Calculated properties

## monoclinic Mg$_8$Ir$_2$Ga [C2/m]
DFT (r2SCAN) results
elastic constant C$_{44}$: 44.4 GPa
elastic constant C$_{55}$: 12.9 GPa
elastic constant C$_{66}$: 44.7 GPa
elastic constant C$_{15}$: -12.6 GPa
elastic constant C$_{25}$: 8.5 GPa
elastic constant C$_{35}$: 1.6 GPa

## tetragonal MgPd$_6$Al [P4/mmm]
DFT (r2SCAN) results
elastic constant C$_{11}$: 234 GPa
elastic constant C$_{12}$: 92.6 GPa
elastic constant C$_{13}$: 153 GPa
elastic constant C$_{33}$: 189 GPa
elastic constant C$_{44}$: 77.8 GPa
elastic constant C$_{66}$: 12.6 GPa